Computed values

compound; symmetry; system; functional; remark; result
Nb atom dissolved interstitially in amorphous Ta50N32O18; -; relaxation started from the biggest holes in the network, averaged over sites; PBEsol on r2SCAN geometries; "the same calculation in r2SCAN missed its lab check; a learned potential made the glass; the glass settled further at some sites; single hops understate the barrier to diffusion"; "lowest hopping barrier (single jump) 0.96 eV; dissolution energy at the saddle point of the lowest-barrier hop, relative to bulk Nb 1.07 eV"
aqueous-phase Hf–O bond scission in the cluster model Hf(OH)3–OTi(OH)3 of doped or mixed HfO2 by a HF + H3O⁺ etchant; -; 3 additional explicit water molecules, 1 M preassociated etchant, incoming ligand binds to the metal first; PBE0-D3(BJ)/SMD//B3LYP-D4; "this method missed its lab check; includes the metal's uptake of water; the metal may hold too few waters; forms with a further bridge, which can be much lower, were left out"; "Gibbs free energy of the reactant complex relative to the separated reactants at 25 °C -70.1 kJ/mol; G(INT2) − G(separated reactants) at 25 °C (bond intact, new non-aqua ligand on the metal) -99.9 kJ/mol"
O-vacancy defect near the HfO2(100) (orthorhombic)/Al2O3 (amorphous) interface; -; o-HfO2, d = 5.9 Å from interface 1, 3 Hf neighbours; TASK; "one site in one model; a metastable level in HSE06; the defect moves or rebonds away from this site; the same calculation in HSE06 missed its lab check"; (+2/+1) charge transition level above the VBM of orthorhombic HfO2 5.17 eV
aluminium nitride (AlN); -; C_N-C_N pair, charge -1, spin 1/2, about Cs symmetry, nucleus: Al with 3 N at 1.89 to 1.92 Å and 1 C at 1.92 Å, 1.92 Å from the atom with the most spin, mean of 2 alike; r2SCAN on HSE06 geometries; the isotropic part lacks core polarization; "a_iso(²⁷Al) 7.26 MHz; axial part b of the aluminum-27 hyperfine interaction (A∥ = A_iso + 2b) 4.50 MHz"
tungsten hemicarbide (W2C); P-31m, No. 162; Be diffusion by exchange with a vacancy, on the W sublattice, in a pair with one W vacancy; optB86b-vdW on r2SCAN geometries; the same calculation in r2SCAN missed its lab check; E_a for diffusion at constant c_v 2.30 eV
extra W atom in fluorosilicate glass (SiOF) with 7% F; -; averaged over the lowest-energy site in each cell; r2SCAN+rVV10 on r2SCAN geometries; "not checked against measurements; the glass is a bond-switching model"; "(3+/2+) defect level above the top of the valence band 0.46 eV; (2+/+) defect level above the top of the valence band 2.24 eV; (+/0) defect level above the top of the valence band 3.20 eV"
amorphous gallium zinc oxide with an atomic Ga:Zn ratio of 5:1; -; O atom (neighbours Ga at 1.88 Å (which has 4 O), Ga at 1.89 Å (4 O), Ga at 1.91 Å (4 O)), quenched structure 5, no defects; r2SCAN ΔSCF; "not checked against measurements; a learned potential made the glass"; O 1s binding energy relative to the average for oxygen in the defect-free film 0.65 eV
IGZO (ZnInGaO4); R3m, No. 160; Er_Zn, ordered host, 1×10²⁰ defects per cm³ in charge state +1, at 300 K, within the RTA, excluding free-carrier scattering; r2SCAN + T-matrix and Boltzmann transport; "this method missed its lab check on dopants that give free carriers; the defect's scattering is probably a little low; the real, disordered material conducts heat much less well"; MFP below which phonons contribute 50% of the lattice thermal conductivity 160 nm